{"compound": "Cr1 Mn5 O24 P6", "space_group": "P1", "method": "r²SCAN+U", "average Bader charge of Mn [e]": 1.91, "average Bader charge of Cr [e]": 2.02, "average Bader charge of P [e]": 3.90, "average Bader charge of O [e]": -1.46}
{"compound": "C14H14CoN2O4", "space_group": "P-1", "method": "r²SCAN+rVV10 shifted to the HSE06 gap", "refractive index for 589 nm light polarised at an angle of 42° to the a-axis": 1.56, "refractive index at 589 nm in a direction 50° from the b axis": 1.80, "principal refractive index at 589 nm (axis inclined 46° to c)": 2.06}
{"compound": "C13H15ClO7", "space_group": "P1", "method": "r²SCAN+rVV10", "formation energy [eV atom⁻¹]": -0.5}
{"compound": "Al3 Ge9 Y8", "space_group": "C2/m", "method": "r²SCAN", "plasma frequency [eV]": 3.36, "root-mean-square Fermi velocity [×10⁵ m/s]": 4.68, "product of electrical resistivity ρ and carrier mean free path λ [×10⁻¹⁶ Ω m²]": 22.0, "minimum plasma frequency [eV]": 2.32, "maximum plasma frequency [eV]": 4.14, "product of bulk resistivity and mean free path (ρ0λ) along the optimal axis [×10⁻¹⁶ Ω m²]": 16.0}
{"compound": "Cl1 Fr1 O4", "space_group": "P42/nmc", "method": "r²SCAN shifted to the HSE06 gap", "refractive index in the long-wavelength limit": 1.54, "ε∞": 2.37, "optical constant n at 589 nm": 1.55, "long-wavelength birefringence": 0.000, "Δn(589 nm)": 0.000, "Abbe number (νd)": 75}
{"compound": "Co6 Mn5 Si1", "space_group": "Immm", "method": "r²SCAN", "theoretical band gap Eg of the nonmetallic spin channel [eV]": 0.85}
{"compound": "Ge2 Pd1 Ti2", "space_group": "P4/mbm", "method": "r²SCAN", "mean atomic volume [Å^3/atom]": 16}
{"compound": "F6 K1 Mg2 Tl1", "space_group": "P4/mmm", "method": "r²SCAN with spin–orbit coupling", "valence-band spin splitting Δv [meV]": 0.00, "linear spin-splitting coefficient for holes [eV Å]": 0.00, "spin splitting of the conduction band [meV]": 0.00, "spin-splitting coefficient αCB [eV Å]": 0.00}
{"compound": "FrAmS2", "space_group": "R-3m", "method": "r²SCAN+rVV10", "6d orbital population per Am atom (occupied states)": 1.9, "5f orbital population per Am atom (occupied states)": 6.4, "occupied Am 5f band center relative to the Fermi level [eV]": -0.96, "3p orbital population per S atom (occupied states)": 4.7, "occupied S 3p band center relative to the Fermi level [eV]": -2.51}
{"compound": "NaLa2WO6", "space_group": "P21/c", "method": "r²SCAN+U", "net magnetic moment μ [μ_B/atom]": 0.0}
{"compound": "Sc4CS", "space_group": "Imma", "method": "r²SCAN", "G [GPa]": 44.4, "Young's modulus (Y) [GPa]": 111, "transverse contraction ratio": 0.25, "density [g cm⁻³]": 3.19, "incompressibility K [GPa]": 74.6, "universal anisotropy factor AU": 0.81}
{"compound": "C13H10O4S2", "space_group": "P21/m", "method": "r²SCAN+rVV10 shifted to the HSE06 gap", "theoretical absorption threshold measured from the band-gap energy [eV]": 0.00, "E_onset (direct absorption, α = 10/μm) [eV]": 3.15, "α at 589 nm (direct transitions only) [per μm]": 0.00, "η_max of an ideal 0.5 μm thick solar cell (direct transitions only) [%]": 3.9}